Simulation summary

Compound & Symmetry & Case & Functional & Result \\
\hline
CuZrSe2 & P-3m1 & - & DFT-PBEsol & in-plane ρ0 × λ (⊥ c) 11.01 10⁻¹⁶ Ω m²; product of resistivity and electron mean free path along the c direction 66.18 10⁻¹⁶ Ω m² \\
V2InN & R-3m & - & DFT-r2SCAN & in-plane ρ0 × λ (⊥ c) 8.294 10⁻¹⁶ Ω m²; product of resistivity and electron mean free path along the c direction 8.047 10⁻¹⁶ Ω m² \\
TiWAl & I4mm & - & SOGGA & in-plane ρ0 × λ (⊥ c) 8.941 10⁻¹⁶ Ω m²; product of resistivity and electron mean free path along the c direction 24.82 10⁻¹⁶ Ω m² \\
Cu1 Rh2 & I4/mmm & - & DFT-PBEsol & in-plane ρ0 × λ (⊥ c) 5.144 10⁻¹⁶ Ω m²; product of resistivity and electron mean free path along the c direction 5.277 10⁻¹⁶ Ω m² \\
Ge2 La1 Ni2 Ta1 & P-3m1 & - & DFT-PBEsol & in-plane ρ0 × λ (⊥ c) 13.05 10⁻¹⁶ Ω m²; product of resistivity and electron mean free path along the c direction 18.86 10⁻¹⁶ Ω m²; Poisson's ratio (Voigt–Reuss–Hill average) 0.288; longitudinal sound velocity vl (polycrystalline) 4.810 km/s; transverse sound velocity vt of the polycrystalline aggregate 2.624 km/s; elastic-constant Debye temperature TD 337.5 K \\
C1 Ti2 Zn2 & R-3m & - & DFT-PBEsol & in-plane ρ0 × λ (⊥ c) 16.42 10⁻¹⁶ Ω m²; product of resistivity and electron mean free path along the c direction 27.71 10⁻¹⁶ Ω m²; Poisson's ratio (Voigt–Reuss–Hill average) 0.329; longitudinal sound velocity vl (polycrystalline) 5.536 km/s; transverse sound velocity vt of the polycrystalline aggregate 2.796 km/s; elastic-constant Debye temperature TD 390.3 K \\
Mg1 Zr3 & P-6m2 & - & DFT-r2SCAN & in-plane ρ0 × λ (⊥ c) 13.78 10⁻¹⁶ Ω m²; product of resistivity and electron mean free path along the c direction 24.85 10⁻¹⁶ Ω m² \\
Al1 Sc3 & I4/mmm & on the lattice of Sc3Ga & DFT-PBEsol & in-plane ρ0 × λ (⊥ c) 19.80 10⁻¹⁶ Ω m²; product of resistivity and electron mean free path along the c direction 12.05 10⁻¹⁶ Ω m² \\
body-centered cubic K & - & +2% biaxial strain in the (001) plane, other dimensions held & DFT (LDA) & in-plane ρ0 × λ (⊥ c) 19.62 10⁻¹⁶ Ω m²; product of resistivity and electron mean free path along the c direction 19.62 10⁻¹⁶ Ω m²; strain energy per atom 2.351 meV/atom; average in-plane stress (tensile positive) 0.308 GPa \\
Cu1 Sn1 Zr2 & P4/mmm & - & DFT-r2SCAN & in-plane ρ0 × λ (⊥ c) 10.38 10⁻¹⁶ Ω m²; product of resistivity and electron mean free path along the c direction 13.32 10⁻¹⁶ Ω m² \\
Lu1 P1 Se1 Zr1 & R3m & on the lattice of ScZrPSe & DFT-PBEsol & in-plane ρ0 × λ (⊥ c) 34.61 10⁻¹⁶ Ω m²; product of resistivity and electron mean free path along the c direction 69.69 10⁻¹⁶ Ω m² \\
Ba1 In1 Pd1 Sn1 & R3m & - & DFT-r2SCAN & in-plane ρ0 × λ (⊥ c) 17.50 10⁻¹⁶ Ω m²; product of resistivity and electron mean free path along the c direction 24.62 10⁻¹⁶ Ω m² \\